First-principles data

Si₀.₅Ge₀.₅(100)-(2×1) bearing one H on each dimer atom, paired against amorphous SiO₂ with an OH coverage of 4.1 nm⁻², initial uptake of B2H6 with no inhibitor, p_precursor = 10 Pa by transition-state theory on rev-vdW-DF2//r²SCAN+rVV10 (no better than guessing on published processes) (remark: this method missed its lab check on sticking probabilities; first steps on ideal surfaces, not a film's selectivity; one patch of a glass that a learned potential made; the slab has a lower form; this approach missed its lab check on selectivity; uptake on H-terminated SiGe may be too low) -> log10 of the H/SiGe-to-SiO₂ uptake rate ratio at 400 °C -2.3, log10 of the H/SiGe-to-SiO₂ uptake rate ratio at 500 °C -1.9, log10 of the H/SiGe-to-SiO₂ uptake rate ratio at 600 °C -1.5